Calculated properties

DFT-HSE06 predicts that a Si atom (bonded to 1 H at 1.83 Å and 4 C at 1.89 to 1.94 Å; bonded to the added H; 3.8 Å into the 4H-SiC from the interface) at interstitial H (charge -1; 3.7 Å into the 4H-SiC from the interface) in a stack of nitrided SiO2 on the (11-20) face of 4H-SiC (remark: one small model of the interface) has a ground-state IAO charge of Si of 1.06 e. DFT-HSE06 predicts that a Si atom (bonded to 1 O at 1.68 Å, 1 Ge at 2.41 Å and 2 Si at 2.41 to 2.58 Å; 1.4 Å from the defect's centre; 0.4 Å into the Si0.5Ge0.5 from the interface) at an O vacancy (charge 0; 0.7 Å into the amorphous SiO2 from the interface) in a stack of SiO2 on Si0.5Ge0.5(001) strained to Si (remark: one small model of the interface; the alloy is an ordered stand-in) has a ground-state IAO charge of Si of 0.54 e. DFT-HSE06 gives a Si atom (bonded to 3 Si at 2.35 to 2.40 Å; 2.1 Å from the defect's centre; 7.6 Å into the Si from the other interface) at a Si vacancy (charge -1; spin moment 1 μB; 7.5 Å into the Si from the interface) in a stack of fully strained Si0.75Ge0.25 on Si(001) (remark: one small model of the interface) a ground-state IAO charge of Si of -0.15 e. DFT-HSE06 predicts that a Si atom (bonded to 4 O at 1.58 to 1.80 Å; 3.1 Å from the defect's centre; 3.8 Å into the amorphous SiO2 from the interface) at an O vacancy (charge +2; 2.0 Å into the amorphous SiO2 from the interface) in a stack of monoclinic HfO2(001) on amorphous SiO2 (remark: one small model of the interface; atoms move off their sites) has a ground-state IAO charge of Si of 1.84 e. DFT-HSE06 gives a Si atom (bonded to 1 P at 2.29 Å and 3 Si at 2.36 to 2.44 Å; bonded to the added P; 1.7 Å into the Si from the interface) at a Si dangling bond (backed by three Si) with P in place of the Si (charge 0; 0.7 Å into the Si from the interface) in a stack of Al2O3/Si(001) interface (remark: one small model of the interface) a ground-state IAO charge of Si of 0.04 e. DFT-HSE06 gives a Si atom (bonded to 4 O at 1.55 to 1.75 Å; 2.7 Å from the defect's centre; 1.1 Å into the amorphous SiO2 from the SiO2/HfO2 interface nearest the channel's upper face) at an O vacancy (charge +2; 0.1 Å into the amorphous HfO2 from the SiO2/HfO2 interface nearest the channel's upper face) in a stack of Si(001)/SiO2/HfO2 stack (remark: one small model of the interface; includes a wider rearrangement of the stack; atoms move off their sites) a ground-state IAO charge of Si of 1.77 e. DFT-HSE06 predicts that a Si atom (bonded to 1 H at 1.60 Å and 3 Si at 2.32 to 2.35 Å; bonded to the added H; 6.2 Å into the Si from the interface) at interstitial H (charge +1; 7.0 Å into the Si from the interface) in a stack of SiO2/Si(001) interface (remark: one small model of the interface) has a ground-state IAO charge of Si of 0.22 e. DFT-HSE06 gives a Si atom (bonded to 3 N at 1.72 to 1.75 Å and 1 Se at 2.29 Å; bonded to the added Se; 6.0 Å into the amorphous Si3N4 from the other interface) at an N dangling bond (backed by two Si) with Se in place of the N (charge +1; spin moment 1 μB; 5.5 Å into the amorphous Si3N4 from the interface) in a stack of SiO2 on Si3N4 (remark: one small model of the interface) a ground-state IAO charge of Si of 1.31 e. DFT-HSE06 gives a Si atom (bonded to 3 O at 1.58 to 1.60 Å and 1 F at 1.68 Å; bonded to the added F; 2.0 Å into the amorphous SiO2 from the interface at the Ga face (0001) of GaN) at an O vacancy with added F (charge +1; 1.0 Å into the amorphous SiO2 from the interface at the Ga face (0001) of GaN) in a stack of SiO2 on the polar planes of GaN (remark: one small model of the interface) a ground-state IAO charge of Si of 1.85 e. DFT-HSE06 predicts that a Si atom (bonded to 1 N at 1.78 Å and 2 Si at 2.29 to 2.40 Å; 2.8 Å from the defect's centre; 1.2 Å into the Si from the interface) at an N vacancy with added 2 F (charge 0; spin moment 1 μB; at the interface) in a stack of Si3N4/Si(001) interface (remark: one small model of the interface) has a ground-state IAO charge of Si of 0.39 e. DFT-HSE06 predicts that a Si atom (bonded to 2 Si at 2.37 to 2.49 Å and 1 Ge at 2.44 Å; 1.9 Å from the defect's centre; 3.6 Å into the Si0.5Ge0.5 from the interface) at a Si vacancy (charge -2; 4.9 Å into the Si0.5Ge0.5 from the interface) in a stack of pseudomorphic Si0.5Ge0.5 on Si(001) (remark: one small model of the interface) has a ground-state IAO charge of Si of 0.05 e.